## H₂O₂ on a clean silicon (100) surface, p(2×2) reconstruction with asymmetric (buckled) dimers, adsorbed as the whole molecule, 0.85 per square nanometre
r2SCAN+rVV10 results
remark: at best metastable, as a reacted form is lower in r2SCAN+rVV10
net Bader charge on the adsorbate: -0.16 e
vacuum level shift on adsorption: -0.15 eV

## SiHN(C(CH3)(NCH(CH3)2))(CH(CH3)2) adsorbed on Co/Si-terminated CoSi(100)
rev-vdW-DF2 results
net Bader charge on the adsorbate: -0.09 e
work function change on adsorption (one adsorbate per 1.56 nm²): -1.06 eV
highest harmonic wavenumber of the adsorbate: 3136 cm-1

## N2 adsorbed on amorphous HfO2 with 6.7 OH per nm², coverage 0.84 per nm², intact
r2SCAN+rVV10 results
remark: one small patch, and a learned potential made the glass
net Bader charge on the adsorbate: -0.02 e
vacuum level shift on adsorption: -0.06 eV

## SiCl2OCH(CH3)2 adsorbed on Si/Ti-terminated Ti5Si3(0001)
rev-vdW-DF2 results
remark: the program warned about an electronic state
net Bader charge on the adsorbate: -0.84 e
work function change on adsorption (one adsorbate per 1.44 nm²): -0.43 eV
highest harmonic wavenumber of the adsorbate: 3023 cm-1

## phenol adsorbed on a free monolayer of MoS2, adsorbed as the whole molecule, 0.72 per square nanometre
r2SCAN+rVV10 results
net Bader charge on the adsorbate: 0.04 e
vacuum level shift on adsorption: -0.11 eV

## Hf(OiPr)4 adsorbed on W(110), with half a layer of O in threefold hollows (2×1), adsorbed as the whole molecule, 0.59 per square nanometre
r2SCAN+rVV10 results
net Bader charge on the adsorbate: 0.13 e
work function change on adsorption: -0.91 eV

## CF₄ on the hydroxylated (111) surface of cubic bixbyite Y₂O₃, 3.1 bridging OH nm⁻², adsorbed as the whole molecule, 0.52 per square nanometre
r2SCAN+rVV10 results
net Bader charge on the adsorbate: -0.04 e
vacuum level shift on adsorption: -0.11 eV

## adsorbed CH₃N(C)CH₂CH₂N(CH)CH₃ on Al/Ni-terminated NiAl(110)
rev-vdW-DF2 results
net Bader charge on the adsorbate: -1.76 e
work function change on adsorption (one adsorbate per 0.94 nm²): -1.53 eV
highest harmonic wavenumber of the adsorbate: 3043 cm-1